DFT results

r2SCAN gives SrIn3Al (I4mm) an average Bader volume of Sr of 22.0 Å^3, an average Bader volume of In of 31.4 Å^3 and an average Bader volume of Al of 19.6 Å^3.
r2SCAN predicts that Tc2P3 (C2/m) (remark: metallic, and in good metals electrons carry most of the heat) has a bulk modulus divided by modulus of rigidity of 1.38, a longitudinal sound velocity vL of 7.58 km/s, a shear wave velocity of 4.60 km/s, an average sound speed v_avg of 5.08 km/s, a characteristic Debye temperature Θ of 622 K and a minimal lattice thermal conductivity (k_min) of 1.6 W/mK.